BaSrRhO$_3$ [No. 12]
functional: r2SCAN
average volume of barium atoms by Bader partitioning: 23.1 Å^3
average volume of strontium atoms by Bader partitioning: 16.3 Å^3
average volume of rhodium atoms by Bader partitioning: 17.0 Å^3
average volume of oxygen atoms by Bader partitioning: 13.5 Å^3

La$_3$ScAl$_2$O$_9$ [No. 164]
functional: r2SCAN
average volume of lanthanum atoms by Bader partitioning: 17.5 Å^3
average volume of scandium atoms by Bader partitioning: 7.4 Å^3
average volume of aluminum atoms by Bader partitioning: 3.0 Å^3
average volume of oxygen atoms by Bader partitioning: 12.0 Å^3